Calculated properties

Y3Pd2 (R-3) by DFT-r2SCAN -> energy of formation -0.73 eV/atom
Ba2AlGe2 (C2/m) by DFT-PBEsol -> energy of formation -0.55 eV/atom
Be15WS16 (I-43m) by DFT-r2SCAN -> energy of formation -1.04 eV/atom
TmBiO<sub>3</sub> (R3c) by DFT-r2SCAN -> energy of formation -2.61 eV/atom
Ca<sub>8</sub>Nb<sub>7</sub>O<sub>20</sub>(PO<sub>6</sub>)(O<sub>2</sub>)<sub>3</sub> (P1) by DFT-r2SCAN -> energy of formation -2.80 eV/atom
Ag<sub>2</sub>In<sub>2</sub>SiS<sub>6</sub> (Cc) by DFT-r2SCAN -> energy of formation -0.64 eV/atom
Hf<sub>2</sub>ZrC<sub>2</sub> (R-3m) by DFT-r2SCAN -> energy of formation -0.88 eV/atom
thallium pyrovanadate (Tl<sub>4</sub>V<sub>2</sub>O<sub>7</sub>) (P-3m1) by DFT-r2SCAN -> energy of formation -1.88 eV/atom